Computed values

* BN (boron nitride) [P6̄m2], isolated sheet, 2 layers: rev-vdW-DF2 hole effective mass (harmonic mean over directions) 1.310 m0
* SnScGeSbSe₂S₃ [P3m1]: r2SCAN hole effective mass (harmonic mean over directions) 1.056 m0
* calcite calcium carbonate [R3̄c]: PBEsol+D3 hole effective mass (harmonic mean over directions) 2.304 m0
* In4AlGaP4As2 [C222]: PBEsol hole effective mass (harmonic mean over directions) 0.125 m0, GH 33.99 GPa, aggregate Young's modulus Y (VRH) 87.46 GPa, ω_max(Γ) of the simulation cell 382.6 cm⁻¹, enthalpy of mixing ΔH_mix from the I4̄m2 end members In₂GaP₂As and In₂AlP₂As 0.700 meV atom⁻¹
* Pb4HfZrTi2O12 [I4mm]: PBE hole effective mass (harmonic mean over directions) 0.515 m0
* MgZnS2 [R3m]: PBEsol hole effective mass (harmonic mean over directions) 0.455 m0
* Al₂GaIn₂PAs₄ [Cm]: PBE hole effective mass (harmonic mean over directions) 0.112 m0, enthalpy of mixing ΔH_mix from the Cm end members In₃Al₂PAs₄ and Ga₃Al₂PAs₄ 8.344 meV atom⁻¹
* WS₂ (tungsten disulphide) [P6₃/mmc], isolated sheet, 2 layers: LDA hole effective mass (harmonic mean over directions) 0.891 m0
* Zn2Cd2S3Se [Cm]: optB88-vdW hole effective mass (harmonic mean over directions) 0.323 m0, enthalpy of mixing ΔH_mix from the Cm end members Zn₄S₃Se and Cd₄S₃Se 26.86 meV atom⁻¹
* ZrHfS₂Se₂ [P2/m], isolated sheet, 1 layer: PBE+D3(BJ) hole effective mass (harmonic mean over directions) 0.185 m0
* CdAgAsS₃ [Cc]: r2SCAN hole effective mass (harmonic mean over directions) 1.130 m0
* monoclinic arsenic(III) telluride, isolated sheet, 2 layers: r²SCAN+D3(BJ) hole effective mass (harmonic mean over directions) 0.236 m0
* Al₂B₂PN₃ [P3m1]: PBE hole effective mass (harmonic mean over directions) 0.391 m0
* NaLiCO₃ (sodium lithium carbonate) [C2/m]: r2SCAN (remark: doubtful) hole effective mass (harmonic mean over directions) 2.448 m0
* Al₂In₃P₂As₃ [R3m]: r2SCAN hole effective mass (harmonic mean over directions) 0.216 m0
* Pb4Sn2S4TeSe [Amm2]: PBE hole effective mass (harmonic mean over directions) 0.619 m0
* MgZnSe2 [P3m1]: LDA hole effective mass (harmonic mean over directions) 0.312 m0
* CdMg₂C₃N₆ [C2/m]: PBEsol hole effective mass (harmonic mean over directions) 1.022 m0, GH 27.83 GPa, aggregate Young's modulus Y (VRH) 76.46 GPa, ω_max(Γ) of the simulation cell 2107 cm⁻¹, enthalpy of mixing ΔH_mix from the R3̄m end members MgCN₂ and CdCN₂ 4.306 meV atom⁻¹, Poisson's ratio (Hill) 0.374
* BiSb₃S₂Te₄, isolated sheet: PBE (remark: doubtful) hole effective mass (harmonic mean over directions) 0.501 m0
* Sn4S5Se3 [Pm]: PBE+D3(BJ) hole effective mass (harmonic mean over directions) 0.799 m0
* AuI (gold monoiodide) [P4₂/ncm], isolated sheet, 2 layers: PBE+D3(BJ) hole effective mass (harmonic mean over directions) 0.392 m0
* HfGeSi₄N₈ [I4̄]: GFN1-xTB (tight binding) (remark: doubtful) hole effective mass (harmonic mean over directions) 6.502 m0
* cesium potassium indium arsenide Cs₇K₅In₂As₆ [Pm]: PBE (remark: doubtful) hole effective mass (harmonic mean over directions) 2.492 m0
* GeHfN2O [Cm]: PBE (remark: doubtful) hole effective mass (harmonic mean over directions) 2.146 m0
* cadmium mercury zinc sulfide CdHgZnS₃ [P3m1]: PBE hole effective mass (harmonic mean over directions) 0.211 m0
* Sc₂Ge₂S₅ [P3̄m1]: LDA hole effective mass (harmonic mean over directions) 0.604 m0, GH 30.69 GPa, aggregate Young's modulus Y (VRH) 77.51 GPa, stiffness matrix element C11 129.0 GPa, stiffness matrix element C12 34.82 GPa
* alpha-platinum(IV) oxide [P3̄m1]: r²SCAN+D3(BJ) hole effective mass (harmonic mean over directions) 2.329 m0
* InGaS2 [R3m], sheet, 3 layers: PBE+D3(BJ) hole effective mass (harmonic mean over directions) 3.313 m0
* RbBSe₃ [P2₁/c]: PBEsol hole effective mass (harmonic mean over directions) 1.027 m0
* 3R-molybdenum(IV) sulfide [R3m], isolated sheet, 1 layer: optB86b-vdW hole effective mass (harmonic mean over directions) 0.581 m0
* indium aluminum oxide InAlO₃ [R3]: PBEsol (remark: doubtful) hole effective mass (harmonic mean over directions) 2.695 m0
* GeSe (germanium monoselenide), isolated sheet: r2SCAN hole effective mass (harmonic mean over directions) 0.184 m0